An O atom (bonded to 1 In, 1 Ga and 2 Zn; 3.99 Å from the defect) at interstitial H (charge -1; as a hydroxyl; nearest metals Ga at 2.4 Å, Zn at 2.5 Å, Ga at 3.1 Å, Ga at 3.6 Å and Zn at 3.6 Å) in reduced-density amorphous InGaZnO$_4$ (ρ = 5.24 g cm⁻³) was studied in DFT-r2SCAN (remark: such values missed their lab check; a learned potential made the glass; it may ionize in a larger cell; metals trap two of the electrons, and in HSE06 such forms are almost never as stable as charge +1; includes a lasting rearrangement of the glass), where its C_Q (e²qQ/h) of ¹⁷O equals -1.95 MHz and its η$_Q$ equals 0.53.